crystal; space group; case; method; remark; ionization potential [eV]
double perovskite Ca₂MgWO₆; -; (010) surface plane, d_slab = 5.6 Å; HISS+SOC; -; 6.53
Hg₂Zn₃Se₄Te; No. 160; (010) surface plane, d_slab = 8.4 Å; DFT (PBEsol); -; 5.40
NaAuO₂; No. 63; (100) surface plane, d_slab = 7.2 Å; DFT-LDA; -; 4.91
Hg₂ZnSe₃; No. 156; (112̄0) surface plane, d_slab = 8.4 Å; DFT (PBEsol); -; 5.45
CaCO₃-IIIb; No. 2; (001) surface plane, d_slab = 12.4 Å; DFT-LDA; -; 6.10
ordered Hg₀.₂₅Zn₀.₇₅S; No. 156; (112̄0) surface plane, d_slab = 3.9 Å; HISS; -; 7.02
ZrGeSSe3; Cmc21; sheet, 1 layer; r2SCAN meta-GGA; -; 5.37
Ge2Si5; C2/m; (001) surface, 17.6 Å film, hydrogen-capped; HSE06 hybrid DFT; -; 4.78
HgPbO₃; No. 148; (112̄0) surface plane, d_slab = 8.7 Å; DFT (PBEsol); -; 6.59
ScSbSe₃; No. 160; sheet, 1 ML; rev-vdW-DF2; doubtful; 6.44
Sr₂CaI₆; No. 12; sheet, 1 ML; DFT-LDA; -; 7.02
Al5As3Sb2; Imm2; (100) surface, 8.3 Å film; PBEsol+D3; -; 5.19
Cs₂CdGeTe₄; No. 121; (100) surface plane, d_slab = 4.5 Å; r2SCAN+D3(BJ); -; 5.22
Ag₂SnSSe₂; No. 36; (010) surface plane, d_slab = 7.2 Å; DFT (PBEsol); -; 5.37
Rb₅H₃Cl₂; No. 12; (100) surface plane, d_slab = 12.5 Å; HSE06 hybrid DFT; -; 4.16
WSTe; No. 6; sheet, 2L; optB88-vdW; -; 4.89
Rb₂MgCdF₆; No. 225; (110) surface plane, d_slab = 6.0 Å; BLYP+D3(BJ); -; 6.39
BaZnSe2; Pnma; (001) surface, 7.6 Å film; DFT (PBEsol); -; 4.78
AgCuAl₂S₄; No. 121; (100) surface plane, d_slab = 5.3 Å; HSE06 hybrid DFT; -; 6.62
CdZn₂O₃; No. 119; (100) surface plane, d_slab = 8.3 Å; r2SCAN+D4; -; 5.76
ordered InTe₀.₅S₀.₅; No. 160; sheet, 2L; r2SCAN+SOC; doubtful; 5.63
Li₂CaBr₄; No. 12; (010) surface plane, d_slab = 8.5 Å; DFT (PBEsol); -; 6.68
InAlAsSb; R3m; (11-20) surface, 8.6 Å film; HSE06 hybrid DFT; -; 5.25
BaCdOPo; P63mc; (11-20) surface, 11.1 Å film; r2SCAN meta-GGA; -; 4.62